monoclinic BiHg2TaF6 (space group #12) | r²SCAN+rVV10 | ρ 7.81 g/cc | formation energy with respect to competing phases 111 meV per atom | cohesive energy Ec 4.11 eV per atom | electronic density of states at the Fermi level N(EF) 0.09 per eV per atom
tetragonal AgZn2InTe4 (space group #121) | r²SCAN+rVV10 | net magnetic moment μ 0.0 μB per atom
hexagonal BN (space group #194), temperature: 300, bands: hse06, carriers: holes, doping: 19 | derived from HSE06 and from r²SCAN's bands fitted to HSE06's (with spin-orbit coupling) | calculated Eg (with SOC) 5.62 eV [lab value: band gap 5.9 eV (h-BN, approximate)]
monoclinic CaCo2O4 (space group #11), temperature: 300 | Boltzmann equation in PET-MAD, on a structure that the potential relaxed and DFT didn't | mean lattice thermal conductivity κL at 300 K (BTE, machine learning potential) 26.54 W/m·K | highest principal lattice thermal conductivity at 300 K from the Peierls–Boltzmann equation with a machine-learned force field 34.80 W/m·K | lattice thermal conductivity along the least conductive direction at 300 K (BTE, machine-learned potential) 12.72 W/m·K | κL,max/κL,min at 300 K (MLIP, BTE) 2.74 | average isotopically pure lattice thermal conductivity at 300 K (BTE, machine-learning potential) 26.93 W/m·K | average phonon linewidth-to-frequency ratio at 300 K from the Boltzmann transport equation with a machine-learned interatomic potential 0.55 %
monoclinic Na3(CN2)(N3) (space group #8) | r2SCAN | atomic volume 14 A^3/atom
rhombohedral SnNb2O4 (space group #160) | r²SCAN+rVV10 | formation energy -2.2 eV per atom
monoclinic Cs4Hg3ZnIn2Al2Te12 (space group #5), (001) face | r2SCAN | surface formation energy 0.1 J/m²
rhombohedral Li2PbTeO6 (space group #146), bands: hse06, direction: fastest, kelvin: 300, field: 100, length: 50 | ensemble Monte Carlo (on r²SCAN's valleys corrected by HSE06) | peak electron drift velocity 1.92 10⁷ cm/s | field E at which electron vd reaches 90% of v_max 380 kV/cm | electron drift velocity at 100 kV/cm 0.86 10⁷ cm/s | ensemble-averaged electron energy at a field strength of 100 kV/cm 0.054 eV | transient electron drift velocity averaged over the initial 50 nm at 100 kV/cm 0.82 10⁷ cm/s | electron mobility parallel to the electric field (Monte Carlo) 130 cm²/(V s)
CuVO3 (space group R3c) | r²SCAN+U | formation energy -1.7 eV per atom
Cs2ZnTe2 (space group Ibam) | r²SCAN+rVV10 | atomic volume 42 A^3/atom
ZrTiO4 (space group P2/c), temperature: 300 | Boltzmann equation in PET-MAD, on a structure that the potential relaxed and DFT didn't | off-diagonal fraction κOD/κL at 300 K (phonon Boltzmann transport, MLFF) 11.36 % | proportion of heat-carrying phonon scattering due to 4-phonon interactions at 300 K (Peierls-Boltzmann equation, machine-learning force field) 3.4 % | phonon mean free path at 50% cumulative lattice thermal conductivity at 300 K (BTE, machine-learning potential) 8.1 nm | 300 K lattice thermal conductivity (LTC) along a from the Peierls–Boltzmann equation using a machine-learned potential 5.94 W/m·K | lattice thermal conductivity along the b axis at 300 K from the Boltzmann transport equation with a machine-learning potential 3.89 W/m·K | c-axis lattice thermal conductivity at 300 K from the Boltzmann transport equation with a machine-learned potential 7.05 W/m·K
monoclinic Ti5WO13 (space group #5), gap: HSE06, wavelength: 589, thickness: 500 | r²SCAN with independent particles and HSE06's gap | variation of the optical absorption onset with polarisation 0.14 eV | α at λ = 589 nm 0.00 per μm | photovoltaic efficiency limit for an absorber thickness of 500 nm 0.2 % | electronic contribution to the relative permittivity at the independent-particle level 5.90 | V-number 16.5